Simulation summary

HSE06 predicts that ScAl3N4 (Pm-3m, cubic) has a theoretical largest gap near EF of 3.433 eV and a theoretical energy gap between occupied and unoccupied states of 3.433 eV.
PBE predicts that a neutral O vacancy (site 3 of 5) in monoclinic Y2O3 (C2/m) (30-atom cell, O-rich) has an energy of formation of 6.33 eV.
LDA gives the point defect V(Ge)^0 (site 1 of 2) in CuGaGe2O6 (R3, rhombohedral) (periodic cell with 40 atoms) a mean outward relaxation of the nearest neighbours around the defect of 0.112 Å and a maximum host-atom displacement of 0.750 Å.
r2SCAN predicts that Sn6As3I2Cl (C2/m, monoclinic) has a density of electronic states g(E) within roughly 0.4 eV on either side of the Fermi level of 0.094 states/eV per atom.